First-principles data

Task: estimate the r2SCAN molecular dynamics result for the recoil ejection of MoO from the surface of monolayer of MoS2, then modified (S replaced by 2 O: 8.6 per nm²) (kick along the outward normal to the group MoO as a whole with ligands that it shared with its neighbours, which has 3 Mo-S, 3 Mo-O and 1 O-Mo bonds to the surface and whose Mo lies 3.35 Å below the highest atom, 1.40 nm² cell at 0 K, one trajectory after a recoil of 11.96 eV, the departing fragment being the kicked atoms with any ligands that hung on them, less any that have broken away).
Answer: restoring (binding) force on the ejecting fragment at 13.24 fs 5.02 eV/Å, restoring (binding) force on the ejecting fragment at 24.29 fs 3.31 eV/Å, restoring (binding) force on the ejecting fragment at 39.13 fs 2.53 eV/Å, restoring (binding) force on the ejecting fragment at 55.26 fs 3.49 eV/Å, restoring (binding) force on the ejecting fragment at 71.91 fs 3.05 eV/Å and restoring (binding) force on the ejecting fragment at 95.89 fs 2.62 eV/Å